Computed values

[DFT-r2SCAN] sapphire (aluminium oxide), nitrogen substituting for oxygen, M_tot = 1 μ_B at q = 0, M_tot = 0 μ_B at q = -1 (remark: such values missed their lab check): full width at half maximum of the emission band at 0 K for electron capture at charge 0 = 0.80 eV
[DFT-r2SCAN] 4H-SiC (P63mc), vacancy of Si next to interstitial O, on the quasi-cubic site of Si, net spin 1 μB at charge -1 and 0 μB at charge -2, in a metastable form at charge -1 (remark: the same atoms are lower as another defect; such values missed their lab check): FWHM at 0 K of the luminescence from hole capture by a centre of charge -2 = 0.37 eV
[DFT-HSE06] monoclinic HfO2 (P21/c), Ti on Hf's site next to interstitial N, net spin 1 μB at charge -2 and 0 μB at charge -3, in a metastable form at charge -2 (remark: one charge is never the lowest (negative U); the same atoms are lower as another defect; the host also self-traps holes; such values missed their lab check): FWHM at 0 K of the luminescence from hole capture by a centre of charge -3 = 0.51 eV
[DFT-HSE06] aluminum nitride (AlN), defect pair of silicon substituting for aluminum and a nitrogen-site vacancy, M_tot = 0 μ_B at q = 0, M_tot = 1 μ_B at q = -1 (remark: such values missed their lab check): FWHM at 0 K of the luminescence from hole capture by a centre of charge -1 = 0.53 eV
[DFT-r2SCAN] silicon (Si), defect pair of a selenium substitutional and a tellurium substitutional, M_tot = 0 μ_B at q = +2, M_tot = 1 μ_B at q = +1 (remark: such values missed their lab check): full width at half maximum of the emission band at 0 K for electron capture at charge +2 = 0.05 eV, FWHM at 0 K of the luminescence from hole capture by a centre of charge +1 = 0.06 eV